Computed values

optB88-vdW//rev-vdW-DF2 predicts that the reaction iPr-dad* → CH3CH(CH2)NCHCHNCH(CH3)CH3* + H* on Ni-terminated δ-Ni2Si(100) (axes b < a < c) (iPr-dad: 1,4-diisopropyl-1,4-diazabutadiene) (remark: not checked against measurements) has a reaction energy for separately adsorbed reactants and products of 0.74 eV. HISS gives interstitial hydrogen near the interface between amorphous HfO2 and the underlying amorphous InGa3Zn2O8 (1.1 Å from interface 1 in a-InGa3Zn2O8, bonded to 1 O for q = +1 and to 2 Zn for q = -1) (remark: one site in one model; one charge is only metastable; the glass itself may hold the carrier; the same calculation in HSE06 missed its lab check) an ε(+1/-1) − E_VBM, a-InGa3Zn2O8 of 4.53 eV. PBEsol (partly with r2SCAN force constants) + T-matrix and Boltzmann transport gives a Mn atom occupying a Ge lattice site in zinc-blende Ge0.5Si0.5 (ordered supercell, q = 0, 3 unpaired spins) (remark: the same calculation in r2SCAN missed its lab check; leaves out scattering by the defect's spin or reorientation; rough, as its electronic state depends on the k-points; the real, disordered material conducts heat much less well) a phonon thermal conductivity at 300 K and a defect density of 1 × 10¹⁷ cm⁻³ of 106 W/m·K, a k_L (300 K, defect conc. 1e18 cm⁻³) of 92.8 W/m·K, a lattice thermal conductivity at 300 K for a defect concentration of 1 × 10¹⁹ cm⁻³ of 60.7 W/m·K, a lattice contribution to the thermal conductivity at 300 K with 1 × 10²⁰ defects per cm³ of 25.3 W/m·K and a phononic thermal conductivity at 300 K with 1 × 10²¹ defects per cubic centimetre of 7.49 W/m·K. r2SCAN predicts that a Zn atom (neighbours O at 1.89, 1.94 and 1.97 Å; H at 1.75 and 1.83 Å; nearest metal Ga at 2.73 Å; 1.75 Å from the defect) at an O vacancy holding two H (charge +1; as two H on metals; the missing O was bonded to 2 Ga and 1 Zn; nearest metals Zn at 1.8 Å, Ga at 1.9 Å, Ga at 2.2 Å, Ga at 3.0 Å and Ga at 3.3 Å) in amorphous Ga-Zn-O with Ga:Zn = 2:1 (remark: a learned potential made the glass; the structure isn't a minimum in HSE06; this form is never the stable one in HSE06) has an atomic s spin population ρ_s in the PAW sphere of -0.010 electrons, an α minus β p-electron population in the atom's PAW sphere of -0.008 electrons and a l = 2 spin population in the atom's PAW augmentation sphere of 0.065 electrons. r2SCAN gives H in an interstitial position adjacent to O in an interstitial position in beta-Si3N4 (overall spin moment 1 μB when the defect charge is 0, 0 μB when it is -1, metastable arrangement when it is -1) (remark: one charge is never the lowest (negative U); such values missed their lab check) an effective vibrational quantum ħΩ at charge 0 along the generalized coordinate Q between charge states 0 and -1 of 42 meV, a Franck–Condon energy E_FC in final charge state -1, from the ground-state geometry of initial charge state 0 of 1.34 eV, a Huang–Rhys S of the final charge state -1 after a vertical transition at the geometry of charge state 0 of 23, an effective vibrational quantum ħΩ at charge -1 along the generalized coordinate Q between charge states 0 and -1 of 52 meV and a full width at half maximum of the emission band at 0 K for electron capture at charge 0 of 0.65 eV. a collision-limit estimate on PBE0-D3(BJ) predicts that the gas-phase reaction Mg(vinyl)Cl → MgCl + vinyl (remark: not checked against measurements) has a maximum possible log10 k∞ at 200 °C, k∞ in s⁻¹ of -13.2, a maximum possible log10 k∞ at 300 °C, k∞ in s⁻¹ of -7.8 and a maximum possible log10 k∞ at 400 °C, k∞ in s⁻¹ of -4.0. PBE0-D3(BJ) predicts that gaseous VPhCl3 has a V-C bond length (central atom to ligand) of 1.962 Å, a V-Cl bond length (central atom to ligand) of 2.140 Å, an IAO charge on the central V of 1.19 e and an atoms-in-molecules (AIM) charge of the central V atom of 1.82 e. HSE06 gives an adatom of Ni on free-standing monolayer 1T-PtSe2 (remark: may be a broken-symmetry spin state; such sites, shapes and spins missed their lab check) a total spin magnetization for charge state 0 of 0.0 μB. DD-PBE0 on HSE06 geometries gives a F atom occupying a C lattice site adjacent to a Si vacancy in 4H-SiC (4H polytype, charge +2, spin 3/2, on the hexagonal site of Si and the quasi-cubic site of C, about Cs symmetry, nucleus: Si with 4 C at 1.85 to 1.90 Å, 1.85 Å from the atom with the most spin, mean of 2 alike, the lower in isotropic coupling's size of 2 such) (remark: a state with opposed spins is lower; not HSE06's ground state; the isotropic part lacks core polarization) a ²⁹Si Fermi contact term of 10.2 MHz and an axial spin-dipolar term b of the ²⁹Si A-tensor (A∥ = a_iso + 2b) of 0.10 MHz. a mean-field microkinetic model on rev-vdW-DF2 (worse than guessing on published processes) predicts that thermal ALD cycle RuCp(CO)2Et/purge/NH3/purge for Ru growth on Ru(10-15) (doses: 10 Pa for 2 s then 100 Pa for 10 s, with 5 s purges) (remark: this model missed its lab check; every site acts as a step edge in the model; the precursor already loosens a ligand as it lands; the model has no sink for the precursor's carbon, so any that stays limits growth; no growth of Ru, with solid C favoured; that may be false, as this functional puts deposition too far uphill) has a net Ru GPC at 100 °C of 0.00 atoms/nm², a net Ru GPC at 200 °C of 0.00 atoms/nm², a net Ru GPC at 300 °C of 0.00 atoms/nm² and a net Ru GPC at 400 °C of 0.015 atoms/nm². harmonic transition-state theory on r2SCAN+rVV10//rev-vdW-DF2 gives splitting of chemisorbed CH2CN into adsorbed CHCN and a hydrogen adatom on Si-terminated CoSi2(111) (remark: the same calculation in rev-vdW-DF2 missed its lab check on barriers) a log10(k_f/s⁻¹) at 200 °C of 3.0, a log10(k_f/s⁻¹) at 300 °C of 5.0, a log10(k_f/s⁻¹) at 400 °C of 6.4 and a log10 of the reverse rate coefficient in s⁻¹ per surface site at 300 °C, for unit coverages of the reacting species of 4.5. r2SCAN+rVV10 gives a top Al atom (originally bonded to 5 F) carrying 1 NMe3 on 5-fold site of α-AlF3(01-12) (surface unit cell of 1.92 nm²) a Bader partial charge on the aluminum atom of 2.64 e, a Σq_Bader over the ligands of 0.08 e, an outward shift of the Al atom of 0.40 Å, a shortest Al-surface bond distance, d_min of 1.78 Å and a number of unbroken bonds between the Al atom and the surface of 5. r2SCAN gives N_O in a-InGaZnO4 (averaged over sites) (remark: a learned potential made the glass; not checked against measurements, and a related check on crystals missed; a single hole may be bound too weakly) an effective correlation energy U of 0.43 eV. r2SCAN + T-matrix and Boltzmann transport gives a substitutional Zn atom in Si (1E20 defects/cc, defect charge -2, free-carrier scattering off) (remark: this method missed its lab check on dopants that give free carriers) a k_L (T = 300 K, boundary scattering length 20 nm) of 13.3 W/m·K, a k_L (T = 300 K, boundary scattering length 100 nm) of 25.9 W/m·K and a k_L (T = 300 K, boundary scattering length 1000 nm) of 43.3 W/m·K. r2SCAN with HSE06 band edges predicts that H on O's site in ZrSiO4 (I41/amd) (with the pure elements as reservoirs) (remark: not checked against measurements) has a defect formation energy with E_F halfway between the VBM and CBM of 4.58 eV and a stable charge state q at midgap E_F of 1 e. ωB97M-V/SMD//B3LYP-D4 predicts that the aqueous cleavage of the Si-N bond of Si(NHSiH3)3-NH2 (a cluster model of silicon nitride) by water (helped by ethylenediamine) (3 further explicit waters, etchant at 1 mol/L, associative path) (remark: this method missed its lab check; in ωB97M-V/SMD it lies below a neighboring minimum, so is no barrier from that side) has a TS3 free energy vs. free reactants (Si-N bond rupture, 25 °C) of 12.8 kJ/mol.